Calculated properties

[r2SCAN+rVV10] BeGaAsTe in Pmn21, no. 31, (010)-oriented surface: surface energy = 0.53 J/m2
[DFT-PBEsol] WAl in P4/nmm, no. 129, (001)-oriented surface: surface energy = 1.40 J/m2
[DFT (r2SCAN)] NbGa2Al in I4/mmm, no. 139, (110)-oriented surface: surface energy = 1.60 J/m2
[DFT (r2SCAN)] KTlRe2O8 in Pmn21, no. 31, (112)-oriented surface: surface energy = 0.16 J/m2